Task: estimate the DFT-r2SCAN result for Zr2HfNbSe8 (C2/m, #12) (remark: doubtful: it includes the strain energy of another functional's geometry).
Answer: formation enthalpy -1.4 eV atom⁻¹

Task: estimate the DFT-PBEsol result for half-Heusler TiPtGe (-3% isotropic strain within the (110) plane).
Answer: static dielectric constant ε_0 23

Task: estimate the B3PW91 result for BeHg2ZnTe4 (R3m).
Answer: computed bandgap 1.1 eV

Task: estimate the SCAN result for Nb5Fe (Cmmm, #65) (at the lattice parameters of V5Fe).
Answer: density of states N(E) averaged over approximately E_F ± 0.2 eV 0.532 states/eV per atom

Task: estimate the DFT (LDA) result for In2GaF5 (I4mm) (+2% uniaxial strain along [110]).
Answer: lowest Γ-point phonon frequency excluding acoustic modes (imaginary reported as negative) 31.32 cm^-1

Q: What does DFT-r2SCAN give for RbLi2BiCl6 (R-3, #148)?
A: The conduction-band effective mass is 1.12 m0.

Q: What does DFT-HSE06 give for NbRhCo2Ni2 (Imm2)?
A: The computed bandgap is 0.0 eV.

Q: What does DFT-PBEsol give for NaLaZrO4 (P4/nmm, #129) (remark: without LO-TO splitting)?
A: The highest-frequency Γ mode without LO–TO splitting is 771 cm^-1.

Task: estimate the DFT-HSE06 result for FeCuN (P4/nmm, #129).
Answer: lowest Γ-point phonon frequency excluding acoustic modes (imaginary reported as negative) 84.17 cm^-1

Task: estimate the PET-OMat-S+D3(BJ) (machine-learned potential) result for SbN9 (R-3).
Answer: lowest Γ-point phonon frequency excluding acoustic modes (imaginary reported as negative) 64.09 cm^-1

Q: What does TM give for TiW2N3 (P63mc, #186) (remark: doubtful: it includes the strain energy of another functional's geometry)?
A: The formation enthalpy is -0.5 eV atom⁻¹.

Q: What does r²SCAN+D3(BJ) give for ordered Hf0.5Zr0.5STe (Cm, #8) (+1% isotropic strain within the (100) plane)?
A: The lowest Γ-point phonon frequency excluding acoustic modes (imaginary reported as negative) is 61.55 cm^-1.